At the PBE level, the (10-10) surface of 2H-SiC in P63mc (5.3 Å film, hydrogen-capped) shows a calculated band gap of 3.39 eV. Experiment gives bulk SiC (2H, P63mc) a band gap of 3.2 eV.